r2SCAN run on Mg2Cu3Ga (P63/mmc) finished: density of states within about 0.4 eV of the Fermi energy = 0.264 states/eV per atom
MS-PBEl run on monoclinic Mg2Ga2Al3 (C2/m), In incorporated on the Ga sublattice, 1 of 8 replaced finished: density of states within about 0.4 eV of the Fermi energy = 0.310 states/eV per atom
PBEsol run on triclinic Sc3Pt7Si4 (P-1) finished: density of states within about 0.4 eV of the Fermi energy = 0.460 states/eV per atom
rMS-RPBEl run on monoclinic GeSi4C2 (Cm) finished: density of states within about 0.4 eV of the Fermi energy = 0.171 states/eV per atom
r2SCAN+SOC run on orthorhombic distrontium cuprate (Sr2CuO3) (Immm) finished: density of states within about 0.4 eV of the Fermi energy = 0.124 states/eV per atom
r2SCAN+D3(BJ) run on Mo3Re2S10 (Cm) finished: density of states within about 0.4 eV of the Fermi energy = 0.331 states/eV per atom
HSE06 run on tetragonal ZrPdIn5 (P4/mmm), Cu incorporated on the Pd sublattice, 1 of 4 replaced finished: density of states within about 0.4 eV of the Fermi energy = 0.400 states/eV per atom
rev-vdW-DF2 run on tetragonal Ru6NiCu2Al5 (P4mm) finished: density of states within about 0.4 eV of the Fermi energy = 0.923 states/eV per atom
BEEF-vdW run on triclinic ZrTiZn4Al10 (P-1) finished: density of states within about 0.4 eV of the Fermi energy = 0.337 states/eV per atom
LDA run on hexagonal Pd6SnSb2 (P-62m), neutral Sb-on-Pd antisite defect (12-fold site), 27-atom supercell finished: density of states within about 0.4 eV of the Fermi energy = 0.395 states/eV per atom
PBEsol run on orthorhombic Sr2Au3Ga4Sb (C222), Al incorporated on the Ga sublattice (site 2 of 3), 1 of 12 replaced finished: density of states within about 0.4 eV of the Fermi energy = 0.377 states/eV per atom
r2SCAN run on cubic CrRh7 (Fm-3m), neutral Rh-on-Cr antisite defect, 32-atom supercell (remark: doubtful) finished: density of states within about 0.4 eV of the Fermi energy = 1.146 states/eV per atom, spin polarization near EF = 8.89 %, net spin magnetisation per cell = 3.949 Bohr magnetons, largest atomic spin magnetic moment = 2.900 Bohr magnetons
PBEsol run on tetragonal MgLaSn (P4/nmm), neutral Mg-on-Sn antisite defect, 24-atom supercell finished: density of states within about 0.4 eV of the Fermi energy = 0.768 states/eV per atom
r2SCAN+rVV10 run on orthorhombic Ti2V2Cr (Fmmm) finished: density of states within about 0.4 eV of the Fermi energy = 1.443 states/eV per atom
r2SCAN+rVV10 run on tetrataenite (NiFe) finished: density of states within about 0.4 eV of the Fermi energy = 0.610 states/eV per atom, spin polarization near EF = -56.25 %, largest atomic spin magnetic moment = 2.935 Bohr magnetons; vs experimental value: Fe0.5Ni0.5 (alloy, Fm-3m): ordered moment 2.54 μB (single crystal, for Fe, 300 K, disordered, neutron scattering)
r2SCAN+SOC run on rhombohedral Sc8C3Se3O (R-3m), P incorporated on the C sublattice, 1 of 6 replaced finished: density of states within about 0.4 eV of the Fermi energy = 0.372 states/eV per atom
r2SCAN+D3(BJ)-ATM run on Y3ZrO (R-3m), Ti substituting for Zr, 1 in 7 finished: density of states within about 0.4 eV of the Fermi energy = 0.900 states/eV per atom, spin polarization near EF = -11.87 %, net spin magnetisation per cell = 9.493 Bohr magnetons, largest atomic spin magnetic moment = 2.321 Bohr magnetons
TM run on rhombohedral Ti2GeN (R-3m), Si incorporated on the Ge sublattice, 1 of 7 replaced finished: density of states within about 0.4 eV of the Fermi energy = 0.668 states/eV per atom
r2SCAN run on orthorhombic MnNi5 (Fmmm) (remark: doubtful) finished: density of states within about 0.4 eV of the Fermi energy = 1.017 states/eV per atom, spin polarization near EF = -66.21 %, largest atomic spin magnetic moment = 3.660 Bohr magnetons
PBEsol run on Sr2Pt4NiSi3 (P-4m2) finished: density of states within about 0.4 eV of the Fermi energy = 0.675 states/eV per atom
PBEsol run on MgLaPt4Al2 (R-3m) finished: density of states within about 0.4 eV of the Fermi energy = 0.383 states/eV per atom
OFR2 run on rhombohedral SrHfZr2N4 (R3m), neutral Sr-site vacancy, 32-atom supercell finished: density of states within about 0.4 eV of the Fermi energy = 0.223 states/eV per atom
PBEsol run on triclinic Sr3In7Ga4 (P-1), Cd incorporated on the In sublattice (5-fold site), 1 of 14 replaced finished: density of states within about 0.4 eV of the Fermi energy = 0.369 states/eV per atom
HSE06 run on orthorhombic Ca5Cu2In (Fmmm), neutral In-on-Ca antisite defect (14-fold site), 32-atom supercell finished: density of states within about 0.4 eV of the Fermi energy = 0.531 states/eV per atom
WC run on monoclinic bismuth phosphide (BiP) (P2/m), neutral P-site vacancy, 32-atom supercell finished: density of states within about 0.4 eV of the Fermi energy = 0.265 states/eV per atom
vdW-DF2 run on hexagonal Sr6PtBi2 (P-62m), Hf incorporated on the Sr sublattice (11-fold site), 1 of 18 replaced finished: density of states within about 0.4 eV of the Fermi energy = 0.634 states/eV per atom
r2SCAN-L run on orthorhombic Mg2Cd2S3Te (Cmmm), neutral S-site vacancy (next to 4 Cd and 2 Mg), 32-atom supercell (remark: doubtful: the average over energy may be far from the value at the Fermi level itself, and can even change the other way) finished: density of states within about 0.4 eV of the Fermi energy = 0.035 states/eV per atom
PBEsol run on orthorhombic ZrTi7N8 (Cmmm), O incorporated on the N sublattice (site 1 of 3), 1 of 16 replaced finished: density of states within about 0.4 eV of the Fermi energy = 0.408 states/eV per atom
PBEsol run on Co2PtNi3 (Amm2), neutral Pt vacancy, 36-atom cell finished: density of states within about 0.4 eV of the Fermi energy = 1.241 states/eV per atom, spin polarization near EF = -65.51 %, net spin magnetisation per cell = 34.88 Bohr magnetons, largest atomic spin magnetic moment = 1.830 Bohr magnetons
r2SCAN-L run on orthorhombic Zr3CoNiSi3 (Amm2) finished: density of states within about 0.4 eV of the Fermi energy = 0.698 states/eV per atom
PBEsol run on tetragonal Ti5Ta3N4 (P4mm), Cl incorporated on the N sublattice (site 4 of 4), 1 of 16 replaced finished: density of states within about 0.4 eV of the Fermi energy = 0.738 states/eV per atom
vdW-DF3-opt1 run on tetragonal Cu3AsS4 (I-42m), Pd incorporated on the As sublattice, 1 of 4 replaced finished: density of states within about 0.4 eV of the Fermi energy = 0.410 states/eV per atom